HSE06 run on La3Pt3P2 (Cmcm), (110) surface, 7.8 Å film finished: density of states within about 0.2 eV of the Fermi level = 0.461 states/eV per atom
LDA run on Ga2Mg5(001) (C2/c), 11.3 Å film finished: density of states within about 0.2 eV of the Fermi level = 0.402 states/eV per atom
LDA run on Rh4SbZn3(100) (I4/mmm), 4.3 Å film finished: density of states within about 0.2 eV of the Fermi level = 0.795 states/eV per atom
r2SCAN+D3(BJ) run on YNb2O6 (C2/m), (010) surface, 7.6 Å film finished: density of states within about 0.2 eV of the Fermi level = 0.204 states/eV per atom
PBEsol run on AlIrTaTc(110) (F-43m), 6.5 Å film finished: density of states within about 0.2 eV of the Fermi level = 0.802 states/eV per atom
mBEEF run on BiCs2F6(111) (Fm-3m), 10.7 Å film finished: density of states within about 0.2 eV of the Fermi level = 0.549 states/eV per atom
MGGAC run on Ta3Mo2Rh (P4/mmm) finished: density of states within about 0.2 eV of the Fermi level = 0.603 states/eV per atom
r2SCAN+rVV10 run on FeLa2O6Pd(11-20) (R-3), 11.3 Å film (remark: not the ground state) finished: density of states within about 0.2 eV of the Fermi level = 0.112 states/eV per atom, spin polarisation near the Fermi level = 98.17 %, largest spin moment on one atom = 3.610 μB
HSE06 run on AuCu3-type Pd3Y(111), 9.4 Å film finished: density of states within about 0.2 eV of the Fermi level = 0.270 states/eV per atom
rVV10 run on S2Se6Sn3Ta (P2/m), 2D form, 2 layers finished: density of states within about 0.2 eV of the Fermi level = 0.189 states/eV per atom
HSE06+D3(BJ) run on Ti2PSe2 (R-3m), sheet, 2 layers finished: density of states within about 0.2 eV of the Fermi level = 0.324 states/eV per atom
HSE03 run on Ag5ScY4(110) (P4/mmm), 9.9 Å film finished: density of states within about 0.2 eV of the Fermi level = 0.832 states/eV per atom
r2SCAN run on In2MgRh3 (P4/mmm) finished: density of states within about 0.2 eV of the Fermi level = 0.236 states/eV per atom
AM05 run on Al4Co2Ni(11-20) (R3m), 5.4 Å film finished: density of states within about 0.2 eV of the Fermi level = 0.973 states/eV per atom, spin polarisation near the Fermi level = -36.32 %, largest spin moment on one atom = 1.225 μB
r2SCAN run on YSc3Ni4 (R-3m), (10-10) surface, 6.4 Å film finished: density of states within about 0.2 eV of the Fermi level = 0.776 states/eV per atom
PBEsol run on Hf2O, (001) thin film, about 8 Å thick, with Zr for the outermost Hf finished: density of states within about 0.2 eV of the Fermi level = 0.722 states/eV per atom
SOGGA run on NiSc6Zn5(010) (Cmmm), 20.8 Å film finished: density of states within about 0.2 eV of the Fermi level = 0.826 states/eV per atom
MS-B86bl run on CuGaLaNi(11-20) (R3m), 6.3 Å film finished: density of states within about 0.2 eV of the Fermi level = 0.780 states/eV per atom
HSE06 run on Fe2Ir (Cmcm) (remark: not the ground state) finished: density of states within about 0.2 eV of the Fermi level = 0.439 states/eV per atom, spin polarisation near the Fermi level = -42.69 %, largest spin moment on one atom = 3.224 μB
rVV10 run on Te2Ti3 (I4/mmm) finished: density of states within about 0.2 eV of the Fermi level = 0.942 states/eV per atom
mBEEF run on Ta3In, (110) film, about 7 Å thick, with Cd for the outermost In finished: density of states within about 0.2 eV of the Fermi level = 0.994 states/eV per atom
HSE06 run on Al3Cu2PtZr3 (P-62m) finished: density of states within about 0.2 eV of the Fermi level = 0.354 states/eV per atom
r2SCAN run on full-Heusler Co2GaMn(110), 4.0 Å film finished: density of states within about 0.2 eV of the Fermi level = 0.823 states/eV per atom, spin polarisation near the Fermi level = -46.68 %, largest spin moment on one atom = 3.706 μB
HSE06 run on Cr2W(10-10) (P6_3/mmc), 4.1 Å film finished: density of states within about 0.2 eV of the Fermi level = 0.351 states/eV per atom